Computed values

We ran GGA-PBEsol on Fe_Ir in tetragonal iridium(IV) oxide (IrO₂) (No. 136) (sublattice concentration 1/8) and found that its electronic density of states near the Fermi level (within about 0.4 eV) is 0.513 states/eV per atom, its spin polarisation in the vicinity of the Fermi level is -3.09 %, its total spin magnetic moment of the cell is 1.09 μB and its largest on-site spin moment is 1.050 μB.
When Co_Cu in cubic CaCuH₃ (calcium copper hydride) (No. 221) (sublattice concentration 1/8) is calculated with GGA-PBEsol, the electronic density of states near the Fermi level (within about 0.4 eV) is 0.125 states/eV per atom.